Calculated properties

amorphous In-Ga oxide (In:Ga = 1:5), O atom (bonded to 3 Ga; to 1 In and 2 Ga without the defect; 3.33 Å from the defect) at an O vacancy (charge +2; the missing O was bonded to 1 In and 2 Ga; nearest metals Ga at 2.1 Å, Ga at 2.3 Å, In at 2.4 Å, Ga at 3.1 Å and Ga at 3.2 Å) / r²SCAN (remark: not checked against measurements; a learned potential made the glass; includes a lasting rearrangement of the glass; without the cell's charged background, about 0.2 eV higher per unit of positive charge; with the core hole its sign may differ) / O 1s binding energy shift in the initial-state approximation, relative to the O mean in the pristine film: -0.26 eV / initial-state chemical shift of the O 1s XPS binding energy from the same atom's defect-free value: 0.10 eV
amorphous indium gallium zinc oxide with an atomic ratio of In:Ga:Zn = 2:3:1, O atom (bonded to 1 In, 1 Ga and 2 Zn; 3.37 Å from the defect) at an O vacancy holding one H (charge +1; as H on metal; the missing O was bonded to 1 In, 1 Ga and 1 Zn; nearest metals In at 1.7 Å, Zn at 2.1 Å, Ga at 2.4 Å, In at 3.2 Å and In at 3.4 Å) / r²SCAN (remark: not checked against measurements; a learned potential made the glass; includes a lasting rearrangement of the glass; without the cell's charged background, about 0.2 eV higher per unit of positive charge; with the core hole its sign may differ) / O 1s binding energy shift in the initial-state approximation, relative to the O mean in the pristine film: -0.14 eV / initial-state chemical shift of the O 1s XPS binding energy from the same atom's defect-free value: -0.03 eV
amorphous indium gallium zinc oxide with an atomic ratio of In:Ga:Zn = 2:1:1, O atom (bonded to 1 In, 1 Ga and 1 Zn; 3.88 Å from the defect) at interstitial H (charge +1; as a hydroxyl; nearest metals Ga at 2.4 Å, Ga at 2.6 Å, Ga at 2.8 Å, In at 3.1 Å and Zn at 3.1 Å) / r²SCAN (remark: not checked against measurements; a learned potential made the glass; without the cell's charged background, about 0.2 eV higher per unit of positive charge; with the core hole its sign may differ) / O 1s binding energy shift in the initial-state approximation, relative to the O mean in the pristine film: 0.34 eV / initial-state chemical shift of the O 1s XPS binding energy from the same atom's defect-free value: -0.04 eV
amorphous oxide of Ga and Zn in the atomic ratio 1:1, O atom (bonded to 1 Ga and 2 Zn; 1.85 Å from the defect) at interstitial H (charge +1; as a hydroxyl; nearest metals Ga at 2.4 Å, Ga at 2.4 Å, Zn at 2.5 Å, Zn at 2.6 Å and Zn at 2.9 Å) / r²SCAN (remark: not checked against measurements; a learned potential made the glass; without the cell's charged background, about 0.2 eV higher per unit of positive charge; with the core hole its sign may differ) / O 1s binding energy shift in the initial-state approximation, relative to the O mean in the pristine film: -0.05 eV / initial-state chemical shift of the O 1s XPS binding energy from the same atom's defect-free value: 0.35 eV
amorphous Ga-Zn oxide (Ga:Zn = 5:1), O atom (bonded to 3 Ga; 2.48 Å from the defect) at interstitial H (charge -1; as H on metal; nearest metals Zn at 1.6 Å, Ga at 1.8 Å, Ga at 2.7 Å, Ga at 2.8 Å and Ga at 2.8 Å) / r²SCAN (remark: not checked against measurements; a learned potential made the glass; usually not the lowest form at this charge; without the cell's charged background, about 0.2 eV higher per unit of positive charge; with the core hole its sign may differ) / O 1s binding energy shift in the initial-state approximation, relative to the O mean in the pristine film: 0.12 eV / initial-state chemical shift of the O 1s XPS binding energy from the same atom's defect-free value: -0.43 eV
amorphous In-Zn oxide (In:Zn = 2:1), O atom (bonded to 1 In and 3 Zn; to 2 In and 2 Zn without the defect; 2.82 Å from the defect) at an O vacancy (charge 0; the missing O was bonded to 1 In and 2 Zn; nearest metals Zn at 1.7 Å, In at 1.8 Å, Zn at 2.4 Å, In at 3.5 Å and In at 3.5 Å) / r²SCAN (remark: not checked against measurements; a learned potential made the glass; includes a lasting rearrangement of the glass; with the core hole its sign may differ) / O 1s binding energy shift in the initial-state approximation, relative to the O mean in the pristine film: 0.02 eV / initial-state chemical shift of the O 1s XPS binding energy from the same atom's defect-free value: 0.25 eV
amorphous In-Ga-Zn oxide (In:Ga:Zn = 1:4:1), O atom (bonded to 3 Ga; 3.32 Å from the defect) at an O vacancy holding two H (charge +2; as one H on metal and a hydroxyl; the missing O was bonded to 3 Ga and 1 Zn; nearest metals Ga at 1.8 Å, Ga at 2.0 Å, Ga at 2.4 Å, Zn at 2.7 Å and Ga at 3.5 Å) / r²SCAN (remark: not checked against measurements; a learned potential made the glass; without the cell's charged background, about 0.2 eV higher per unit of positive charge; with the core hole its sign may differ) / O 1s binding energy shift in the initial-state approximation, relative to the O mean in the pristine film: 0.56 eV / initial-state chemical shift of the O 1s XPS binding energy from the same atom's defect-free value: 0.27 eV
amorphous oxide of In and Ga in the atomic ratio 1:2, O atom (neighbours Ga at 1.91 Å (which has 4 O), Ga at 1.95 Å (4 O), In at 2.15 Å (5 O); 1.7 Å from the defect) at an O vacancy (charge +2; the missing O was bonded to 1 In and 2 Ga; nearest metals Ga at 1.8 Å, In at 2.1 Å, Ga at 2.6 Å, Ga at 3.2 Å and In at 3.3 Å) / r²SCAN (remark: not checked against measurements; a learned potential made the glass; includes a lasting rearrangement of the glass; without the cell's charged background, about 0.2 eV higher per unit of positive charge; with the core hole its sign may differ) / O 1s binding energy shift in the initial-state approximation, relative to the O mean in the pristine film: 0.77 eV / initial-state chemical shift of the O 1s XPS binding energy from the same atom's defect-free value: 0.90 eV
amorphous oxide of Ga and Zn in the atomic ratio 2:1, O atom (bonded to 3 Ga; 3.03 Å from the defect) at interstitial H (charge +1; as a hydroxyl; nearest metals Ga at 2.3 Å, Zn at 2.5 Å, Zn at 2.5 Å, Ga at 2.9 Å and Ga at 3.1 Å) / r²SCAN (remark: not checked against measurements; a learned potential made the glass; without the cell's charged background, about 0.2 eV higher per unit of positive charge; with the core hole its sign may differ) / O 1s binding energy shift in the initial-state approximation, relative to the O mean in the pristine film: 0.60 eV / initial-state chemical shift of the O 1s XPS binding energy from the same atom's defect-free value: 0.30 eV
amorphous In-Ga-Zn oxide (In:Ga:Zn = 1:3:6), O atom (bonded to 2 Ga and 1 Zn; 2.72 Å from the defect) at an O vacancy holding one H (charge -1; as H on metal; the missing O was bonded to 2 Ga and 1 Zn; nearest metals Ga at 1.7 Å, Zn at 1.9 Å, Ga at 2.5 Å, Zn at 3.2 Å and Ga at 3.3 Å) / r²SCAN (remark: not checked against measurements; a learned potential made the glass; it may ionize in a larger cell; metals trap two of the electrons, and in HSE06 such forms are almost never as stable as charge +1; without the cell's charged background, about 0.2 eV higher per unit of positive charge; with the core hole its sign may differ) / O 1s binding energy shift in the initial-state approximation, relative to the O mean in the pristine film: 0.30 eV / initial-state chemical shift of the O 1s XPS binding energy from the same atom's defect-free value: -0.08 eV
a-InGaZnO₄ cooled at a rate of 270 × 10¹² K/s, O atom (bonded to 2 In and 1 Ga; to 2 In, 1 Ga and 1 Zn without the defect; 2.64 Å from the defect) at an O vacancy with one H 3.0 Å away (charge -1; as H on metal; the missing O was bonded to 1 In, 1 Ga and 1 Zn; the metals nearest to the vacant site are Zn at 1.6 Å, In at 2.0 Å, Ga at 2.5 Å, Zn at 3.1 Å and Zn at 3.5 Å) / r²SCAN (remark: not checked against measurements; a learned potential made the glass; it may ionize in a larger cell; metals trap two of the electrons, and in HSE06 such forms are almost never as stable as charge +1; includes a lasting rearrangement of the glass; without the cell's charged background, about 0.2 eV higher per unit of positive charge; with the core hole its sign may differ) / O 1s binding energy shift in the initial-state approximation, relative to the O mean in the pristine film: -0.28 eV / initial-state chemical shift of the O 1s XPS binding energy from the same atom's defect-free value: -0.34 eV
amorphous indium gallium zinc oxide with an atomic ratio of In:Ga:Zn = 1:3:2, O atom (bonded to 1 In, 2 Ga and 1 Zn; 2.70 Å from the defect) at an O vacancy (charge 0; the missing O was bonded to 1 In and 2 Ga; nearest metals Ga at 1.6 Å, Ga at 1.8 Å, In at 2.5 Å, Ga at 3.0 Å and Zn at 3.2 Å) / r²SCAN (remark: not checked against measurements; a learned potential made the glass; with the core hole its sign may differ) / O 1s binding energy shift in the initial-state approximation, relative to the O mean in the pristine film: -0.01 eV / initial-state chemical shift of the O 1s XPS binding energy from the same atom's defect-free value: 0.14 eV
amorphous-phase Ga₂O₃, O atom (bonded to 4 Ga; 3.44 Å from the defect) at an O vacancy holding two H (charge 0; as two H on metals; the missing O was bonded to 3 Ga; nearest metals Ga at 1.9 Å, Ga at 2.2 Å, Ga at 2.6 Å, Ga at 2.7 Å and Ga at 2.9 Å) / r²SCAN (remark: not checked against measurements; a learned potential made the glass; with the core hole its sign may differ) / O 1s binding energy shift in the initial-state approximation, relative to the O mean in the pristine film: -0.12 eV / initial-state chemical shift of the O 1s XPS binding energy from the same atom's defect-free value: -0.01 eV
amorphous In-Ga oxide (In:Ga = 1:1), O atom (bonded to 4 In and 1 Ga; 2.93 Å from the defect) at an O vacancy holding one H (charge -1; as H on metal; the missing O was bonded to 4 In; nearest metals In at 2.0 Å, In at 2.1 Å, In at 2.3 Å, In at 2.4 Å and In at 3.8 Å) / r²SCAN (remark: not checked against measurements; a learned potential made the glass; it may ionize in a larger cell; metals trap two of the electrons, and in HSE06 such forms are almost never as stable as charge +1; without the cell's charged background, about 0.2 eV higher per unit of positive charge; with the core hole its sign may differ) / O 1s binding energy shift in the initial-state approximation, relative to the O mean in the pristine film: -0.58 eV / initial-state chemical shift of the O 1s XPS binding energy from the same atom's defect-free value: -0.26 eV
amorphous indium gallium zinc oxide with an atomic ratio of In:Ga:Zn = 3:2:1, O atom (bonded to 3 Ga and 1 Zn; 3.20 Å from the defect) at interstitial H (charge +1; as a hydroxyl; nearest metals Zn at 2.4 Å, In at 2.6 Å, Zn at 2.8 Å, Ga at 3.2 Å and Ga at 3.4 Å) / r²SCAN (remark: not checked against measurements; a learned potential made the glass; without the cell's charged background, about 0.2 eV higher per unit of positive charge; with the core hole its sign may differ) / O 1s binding energy shift in the initial-state approximation, relative to the O mean in the pristine film: 0.46 eV / initial-state chemical shift of the O 1s XPS binding energy from the same atom's defect-free value: 0.02 eV
amorphous indium gallium zinc oxide with an atomic ratio of In:Ga:Zn = 3:1:2, O atom (neighbours Ga at 1.86 Å (which has 4 O), In at 2.08 Å (6 O), In at 2.20 Å (6 O); 2.85 Å from the defect) at an O vacancy holding one H (charge -1; as H on metal; the missing O was bonded to 1 In, 1 Ga and 2 Zn; nearest metals Ga at 2.0 Å, Zn at 2.1 Å, Zn at 2.1 Å, In at 2.5 Å and Ga at 3.3 Å) / r²SCAN (remark: not checked against measurements; a learned potential made the glass; it may ionize in a larger cell; metals trap two of the electrons, and in HSE06 such forms are almost never as stable as charge +1; without the cell's charged background, about 0.2 eV higher per unit of positive charge; with the core hole its sign may differ) / O 1s binding energy shift in the initial-state approximation, relative to the O mean in the pristine film: -0.35 eV / initial-state chemical shift of the O 1s XPS binding energy from the same atom's defect-free value: -0.55 eV